First-principles data

Compound  Space group  Case  Theory  Remark  D(E) averaged from about 0.2 eV below to about 0.2 eV above E_F [states/eV per atom]
ThRu2B2(001) slab  No. 70  5.0 Å film  r2SCAN+SOC  -  0.285
fluorite-type Al2Cu(110) slab  -  4.1 Å film  DFT-LDA  doubtful  0.415
CoB  Pnma  (001) surface, 7.8 Å film  DFT (PBE)  -  0.725
B2 WMo(110) slab  No. 221  4.4 Å film  DFT-LDA  -  1.007
HfPdSi  -  (001) film, about 11 Å thick, with Pb for the outermost Si  DFT (PBEsol)  -  0.537
WNb(100) slab  No. 65  6.4 Å film  DFT-LDA  -  1.806
Zr2N(001) slab  No. 136  8.2 Å film  DFT (PBEsol)  -  0.875
WAlN2(11-20) slab  No. 156  7.4 Å film  DFT (PBE)  -  0.174